Computed values

Task: estimate the DFT-PBE result for mercurous oxide (Pn-3m, #224) (2 GPa).
Answer: theoretical electronic band gap 0.00 eV

Task: estimate the HSE06@PBE result for 4H-SiC (P63mc) (-3% biaxial strain in the (0001) plane).
Answer: theoretical electronic band gap 2.94 eV
In experiments on unstrained SiC (4H, P63mc), the band gap is 3.3 eV.

Q: What does DFT-PBEsol give for TiNbRu4 (F-43m, #216)?
A: The theoretical electronic band gap is 0.00 eV.

Q: What does DFT (LDA) give for ordered Sn0.25Ge0.75O2 (Pmmm, #47)?
A: The theoretical electronic band gap is 0.50 eV.